According to GGA-PBEsol, a neutral Li antisite on the Nb site (Li_Nb) in Li5NbO5 in C2/c, No. 15 (44-atom cell, μi = μi(pure element)) has a defect formation energy of 12.17 eV.